## trigonal CoAu$_2$CuSn$_4$ in P3m1
HSE06 results
remark: doubtful: it includes the strain energy of another functional's geometry
ΔE$_f$: 0.00 eV/atom

## rhombohedral Hg$_2$Zn$_2$STe$_3$ in R3m
r²SCAN results
atomic volume: 29.6 A^3/atom

## MgTiCdGa in Pmmm
PET-OMat-S (machine-learned potential) results
atomic volume: 18.2 A^3/atom

## monoclinic Cu$_2$Ga$_2$S$_3$Te in C2
GGA-PBEsol results
hole conductivity effective mass (directional harmonic mean): 0.255 m₀
VRH shear modulus G: 33.60 GPa
Young's modulus (Voigt–Reuss–Hill average): 87.94 GPa
ν$_{VRH}$: 0.309
isotropic aggregate V$_P$: 4.907 km/s